Within DFT (r2SCAN), F on O's site in amorphous InGaZnO4 of low density (4.75 g/cm³) (at an O site originally bonded to Ga at 1.88 Å, Zn at 2.01 Å, In at 2.26 Å, In at 2.45 Å) (remark: a learned potential made the glass; not checked against measurements; one site in one model) is found to have a transition level below conduction band (+1/-1) of -0.28 eV.